Cu5 Ni3 Pt2 in P-6m2, No. 187, gold incorporated on the platinum sublattice, doped with 25% gold by v2-sregTM (remark: doubtful) → spin polarization near E_F -20.60 %, net spin magnetisation per cell 1.23 μ_B
red lead in Pbam, No. 55, boron incorporated on the oxygen sublattice (4-fold site), 1 of 16 replaced by LDA (remark: doubtful: it relaxed to a cell whose proportions differ from the given one's by over 8%) → net spin magnetisation per cell 0.956 μ_B, max. atomic spin moment m_s 0.502 μ_B
antifluorite Mg2Ge in Fm-3m, Rh substituting for Mg, 6.25% Rh by HSE06 → computed widest band gap in the vicinity of the Fermi level 0.275 eV, computed energy separation between the highest filled and lowest empty states 0.000 eV; vs observed: undoped Mg2Ge (antifluorite, Fm-3m): band gap 0.54 eV (298 K)
Hg5 Te6 Zn1 in Pmm2, No. 25, indium incorporated on the mercury sublattice (site 1 of 3), 1 of 10 replaced by r2SCAN → unit-cell parameter a 4.567 angstrom, length of lattice vector b 13.99 angstrom, cell length c 6.519 angstrom, average distance from the impurity site to the 4 nearest atoms 2.856 angstrom, volume change per atom 1.185 %
Al2 As3 Ga3 N3 Sb1 (10-10) surface in P31m, No. 157, 5.1 Å slab by PET-MAD-S 1.6+D3(BJ) (machine-learned potential) → surface energy γ 0.5 J m-2
Be1 Sb2 Si1 in I-42d, No. 122 by HSE06 (remark: doubtful: it includes the strain energy of another functional's geometry) → E_f 0.0 eV atom⁻¹
Ag2 Se1 Te2 in C2/m, No. 12 by PBEsol → E_f 0.0 eV atom⁻¹
Ca1 Cu2 Zn3 in P6/mmm, No. 191 by PBEsol → N(E) within ~0.4 eV of E_F 0.439 states/eV per atom
Li2YO6I in R-3 by HSE06 (remark: doubtful) → harmonic mean of the directional hole effective masses 2.802 m₀
Al3 Fe1 Si2 in I4cm, No. 108 by HSE06 → N(E) within ~0.4 eV of E_F 0.177 states/eV per atom
Ga2 Ge1 In2 Te5 in Cm, No. 8, lead incorporated on the gallium sublattice (site 2 of 2), 1 of 6 replaced by r2SCAN → N(E) within ~0.4 eV of E_F 0.309 states/eV per atom
Cl6 Na2 Sc1 Tl1 in R3, No. 146 by r²SCAN+rVV10 → computed widest band gap in the vicinity of the Fermi level 3.763 eV, computed energy separation between the highest filled and lowest empty states 3.763 eV